Computed values

When the reaction Ir(CH2CHCHCH2)(Cp)* → Ir(CH2CHCHCH)(Cp)* + H* on Ir(100) is calculated with harmonic transition-state theory on rev-vdW-DF2 (remark: this method missed its lab check on barriers), the log10 k_f(200 °C) in s⁻¹ is -0.8, the log10 k_f(300 °C) in s⁻¹ is 1.7, the log10 k_f(400 °C) in s⁻¹ is 3.4, the lg(k_rev/s⁻¹) at 300 °C, site-normalised, unit coverages is -31.3 and the log10 of the reactive sticking probability at 300 °C is -2.5.

When an ordered monolayer of the carboxylic acid C9H18O2 (R-COOH → RCOO* + ½ H2, R = octyl) on bare RuAl(110) surface (2-molecule cell, 3.19 molecules/nm²) is calculated with optB88-vdW on rev-vdW-DF2 geometries (remark: not checked against measurements; r2SCAN+rVV10's magnetism here may be an artefact), the ΔE_rxn per molecule (vs uncoated surface + gas, negative if favourable) is -2.19 eV.

We ran HISS on zirconium on the silicon site near the interface of o-Hf0.5Zr0.5O2(100) on a-SiO2 (interface 1, depth 1.1 Å into a-SiO2, 4 oxygen neighbors) (remark: one site in one model; a metastable level in HSE06; the same calculation in HSE06 missed its lab check) and found that its ε(+1/0) − E_VBM (orthorhombic Hf0.5Zr0.5O2) is 1.29 eV.

We ran r2SCAN+rVV10 on a free-standing (001) film of 6 cation layers cut from monoclinic (P21/c) HfO2 (2×1 cell, bare, doped with 2 Sm for Hf and 1 O vacancy per 53 Å² cell, dopants in the second cation layer) (remark: not checked against measurements; includes a move of the O vacancy to the surface) and found that its effective coordination number averaged over Sm sites is 5.85, its mean Sm–ligand bond length is 2.289 Å, its average Bader charge of Sm is 2.12 e, its min. Sm–Sm pair distance is 3.45 Å, its nearest oxygen vacancy–samarium distance is 3.98 Å and its avg. bond-vector change (far from dopants) is 0.04 Å.

When (CH3)2NNH2* dissociating to N(CH3)2* + NH2* on Mo(110) carrying 2.3 preadsorbed (EtCp) per square nanometre (periodic surface cell of 1.75 square nanometres) is calculated with r2SCAN+rVV10//rev-vdW-DF2 (remark: the same calculation in rev-vdW-DF2 missed its lab check on clean surfaces' barriers; the clean surface's cell may differ in width), the coverage-induced shift of the transition-state energy from its clean-surface value, both relative to the gas phase is 0.98 eV.

When an ordered monolayer of the thiol C18H38S (R-SH → RS* + ½ H2, R = octadecyl) on pristine tetragonal W2N (001), isostructural with β-Mo2N (2-molecule cell, 3.64 molecules/nm²) is calculated with optB88-vdW on rev-vdW-DF2 geometries (remark: not checked against measurements; noisy by about 0.05 eV), the work function of the bare surface is 4.24 eV.

When the etch step (*Ge)(*GeH)GeI2 + HI(g) → (*Ge)GeI3 + *GeH2 (HI breaking the Ge-Ge chain bond; once the site has reacted with 1 HI) on Ge(110):H (1 H per top Ge) (lateral cell size: 1.36 nm²) is calculated with rev-vdW-DF2//r2SCAN+rVV10 (remark: r2SCAN+rVV10 missed its lab check on barriers; a higher saddle may lie on the way; a lower path may exist; other bonds change too; the saddle covers only a later part of the step), the ΔE‡ relative to the adsorbed reactants is 0.54 eV, the transition-state energy relative to the separated reactants is 0.26 eV and the overall activation barrier ΔE‡ (largest uphill difference between any state and a subsequent one) is 0.54 eV.

When a Hf atom (bonded to O and 11 C, and to O of the surface) of intact adsorbed Hf(MeCp)2Me(OMe) on am-Al2O3 with a surface OH concentration of 7.2 per nm² (surface coverage 0.45 nm⁻²) is calculated with HSE06 ΔSCF on r2SCAN+rVV10 geometries (remark: its lab check passed, but had no case like this; one small patch, and a learned potential made the glass; the surface is metastable, as it has a lower form; its calibration, in a metal, may not carry over; a bond of the surface opens; less sure for a transition metal in a compound), the Hf 4f7/2 binding energy (referenced to the vacuum level of the adsorbate-free surface, calibrated to one measured line) is 20.64 eV.